| Compound | Space group | System | Method | Unit cell dimension a [Å] |
|---|---|---|---|---|
| TiNbHf₂O₈ | P-42m, no. 111 | (001) biaxial strain, ε = +0.75% | DFT-PBEsol | 5.071 |